First-principles data

| Crystal | Method | Result |
|---|---|---|
| intralayer Se_i in freestanding 1L-WSe2 (2H, biaxial strain ε = +4%) | dielectric-dependent range-separated hybrid r2SCAN | lowest-energy charge state for a mid-gap Fermi level 0.00 e; highest accessible stable charge state q 1 e; stable charge state, min. -1 e |
| In_Mo point defect in suspended monolayer 2H-MoS2 | rev-vdW-DF2 | lowest-energy charge state for a mid-gap Fermi level 0.00 e |